First-principles data

Formula  Case  Functional  Remark  Result
clean (0001) surface of ruthenium  C atom (in CH3In; bonded to 3 H and In) of reacted InMe3 (split into CH3In (on Ru) and 2 × CH3 (on Ru)), θ = 0.99 nm⁻²  r2SCAN ΔSCF on r2SCAN+rVV10 geometries  not checked against measurements; other products may be lower  initial-state part of the C 1s shift (relative to C bonded to 3 H and In in gaseous InMe3, after adding the adsorbate-free surface's work function) 1.42 eV
single Ta atom on freestanding monolayer 1H-WS₂ with one W and three adjacent S atoms removed from the upper face  -  RPBE on r2SCAN+rVV10 geometries  not checked against measurements; leaving the opening costs more  E_a for penetration of the sheet from below, from the landing site 1.03 eV
OH-terminated amorphous HfO₂ (6.7 OH nm⁻²)  reaction O-H* + Hf(MeCp)2Me(OMe) → O-Hf(MeCp)2Me* + MeOH (Hf(MeCp)2Me(OMe) = methoxo(methyl)bis(methylcyclopentadienyl)hafnium) at a full inhibitor layer of acetic acid (bound by AcOH + OH* → C2H3O2* + H2O; 6.7 per nm²), less one molecule per cell,, supercell area of 1.19 nm²  optB88-vdW//r2SCAN+rVV10  not checked against measurements; a surface atom is drawn up, over an unknown barrier; one patch of a glass that a learned potential made; other bonds change too  E(separated products) − E(separated reactants) -0.02 eV
loss of one H atom from adsorbed CH₃C(CH₂)NCCH₃ to the surface, forming CH₃CNC(CH₂)CH₂* and H*, on Al-terminated CuAl₂(001) (θ phase)  -  rev-vdW-DF2  not checked against measurements  ΔE_r (each adsorbed species calculated separately) 0.21 eV